LaYGa2 [P4/mmm]
functional: r2SCAN+SOC
remark: doubtful: it includes the strain energy of another functional's geometry
energy of formation: -0.7 eV per atom

Cs3KAu4 [Im-3m, no. 229]
functional: PET-OMAD-S+D3(BJ) (machine-learned potential)
energy of formation: -0.1 eV per atom

Bi2As2Se4TeS [P2/m, no. 10]
functional: rev-vdW-DF2
energy of formation: -0.2 eV per atom

FeCo3B2 [Fmm2]
functional: MACE-MPA-0 (machine-learned potential)
energy of formation: -0.3 eV per atom

Sc5Bi4Te [I4/m]
functional: N12
remark: doubtful: it includes the strain energy of another functional's geometry
energy of formation: -0.7 eV per atom

ScSbSeTe2 [C2/m, no. 12]
functional: r2SCAN+D3(BJ)+SOC
remark: doubtful: it includes the strain energy of another functional's geometry
energy of formation: -0.9 eV per atom

PtPdSi [Amm2]
functional: PET-OMAD-S (machine-learned potential)
energy of formation: -0.7 eV per atom

MoCrC [P3m1, no. 156]
functional: LDA
remark: doubtful: it includes the strain energy of another functional's geometry
energy of formation: -0.1 eV per atom

Zr8Se3S [Imm2, no. 44]
functional: PBEsol
energy of formation: -1.0 eV per atom

BaSr3Si6 [Amm2, no. 38]
functional: GAM
remark: doubtful: it includes the strain energy of another functional's geometry
energy of formation: -0.1 eV per atom

Ti2CSb [P63/mmc, no. 194]
functional: HSE06
remark: doubtful: it includes the strain energy of another functional's geometry
energy of formation: -0.8 eV per atom

AgHg3BiO6 [R-3c]
functional: r2SCAN+D3(BJ)
remark: doubtful: it includes the strain energy of another functional's geometry
energy of formation: -0.5 eV per atom

Ir2Sb2SeS [P21, no. 4]
functional: PBEsol
energy of formation: -0.5 eV per atom

PdCu2Sn4 [R-3m]
functional: LDA
energy of formation: -0.1 eV per atom

Ga8N2As3PSb2 [C2, no. 5]
functional: PBEsol
energy of formation: -0.2 eV per atom

MgBeCdSe3 [Cc]
functional: PBEsol
energy of formation: -0.8 eV per atom

MgTi2O4 [Cmcm, no. 63]
functional: SevenNet-l3i5 (machine-learned potential)
energy of formation: -2.8 eV per atom

Ca4La2As3O2 [I4/mmm, no. 139]
functional: PBEsol
energy of formation: -1.9 eV per atom

In2Ga6Se7S [Cm], sheet, 1 layer
functional: r2SCAN+D3(BJ)
energy of formation: -0.6 eV per atom

MnSn4Se5 [I4, no. 79]
functional: r2SCAN
energy of formation: -0.5 eV per atom

GaAl2N2P [P3m1, no. 156]
functional: r2SCAN
energy of formation: -0.7 eV per atom

Na2LaSbTe4 [P2/m, no. 10]
functional: PBEsol
energy of formation: -0.9 eV per atom

K4Pt2Te3Se [Cm, no. 8]
functional: r2SCAN
energy of formation: -1.0 eV per atom

Cs2AgCl [Cmcm, no. 63]
functional: r2SCAN+D3(BJ)-ATM+SOC
remark: doubtful: it includes the strain energy of another functional's geometry
energy of formation: -1.1 eV per atom

PtNi6 [R-3m, no. 166]
functional: PBEsol
energy of formation: 0.0 eV per atom

KAlSTe [I212121]
functional: PET-OMAD-S (machine-learned potential)
energy of formation: -1.0 eV per atom

Ni2Se3S [C2/m, no. 12], 2D form, 1-layer-thick film
functional: LDA
remark: doubtful: it includes the strain energy of another functional's geometry
energy of formation: -0.2 eV per atom

ScZr2Au6 [C2/m, no. 12]
functional: MACE-MPA-0 (machine-learned potential)
energy of formation: -0.6 eV per atom

B5N2P2As [I-4m2]
functional: LDA
remark: doubtful: it includes the strain energy of another functional's geometry
energy of formation: -0.3 eV per atom

Zn2Sn2PSb3 [C2, no. 5]
functional: PET-OMAD-S (machine-learned potential)
energy of formation: 0.0 eV per atom

Fe13Ge3 [Pm-3m, no. 221]
functional: r2SCAN
energy of formation: 0.0 eV per atom

Cs2Tl3Cl5 [C2/m, no. 12]
functional: MACE-MPA-0 (machine-learned potential)
energy of formation: -1.5 eV per atom